Crystal & Case & Functional & Remark & Result \\
\hline
an isolated pair of neutral P and Sb atoms & lowest electronic state found, head-on collision, by centre-of-mass energy & scalar-relativistic ωB97M-V & not checked against measurements & internuclear separation at closest approach for E = 1 eV 1.750 Å; internuclear separation at closest approach for E = 3 eV 1.689 Å; internuclear separation at closest approach for E = 10 eV 1.552 Å; internuclear separation at closest approach for E = 30 eV 1.345 Å; internuclear separation at closest approach for E = 100 eV 1.054 Å; internuclear separation at closest approach for E = 300 eV 0.806 Å \\
otherwise H-saturated Si(110) & reaction CH3* + H* → CH4(g) (recombinative desorption) at two top atoms that surface each other across a trough (Ge-CH3 and Ge-H), 1.25 nm² supercell & RPBE//r²SCAN+rVV10 & not checked against measurements; a state with two lone dangling bonds may have a lower, spin-polarized form & reaction energy with products at infinite separation 0.75 eV; ΔE$_r$ to the adsorbed product state, prior to desorption 0.81 eV; product desorption energy -0.05 eV \\